Simulation summary

bare TiN(100) vs. amorphous SiO2 (4.1 OH nm⁻²), initial uptake of MoOCl4 after the inhibitor butylphosphonic acid (100 Pa; a layer with a one-molecule gap in each cell wherever it stays), precursor at 10 Pa; transition-state theory on rev-vdW-DF2//r²SCAN+rVV10 (no better than guessing on published processes) (remark: this method missed its lab check on sticking probabilities; first steps on ideal surfaces, not a film's selectivity; one patch of a glass that a learned potential made; the limits are for a further step that takes 1 s or no time; the slab has a lower form; this approach missed its lab check on selectivity; uptake on SiO2 is rough; uptake on TiN(100) may be too low); lower limit of lg(r_TiN(100)/r_SiO2) at 250 °C: 3.7; lower limit of lg(r_TiN(100)/r_SiO2) at 400 °C: -1.0; lower limit of lg(r_TiN(100)/r_SiO2) at 550 °C: -2.7; upper limit of log10 of the uptake rate on TiN(100) over that on SiO2 at 250 °C: 8.3; upper limit of log10 of the uptake rate on TiN(100) over that on SiO2 at 400 °C: 4.8; upper limit of log10 of the uptake rate on TiN(100) over that on SiO2 at 550 °C: 3.1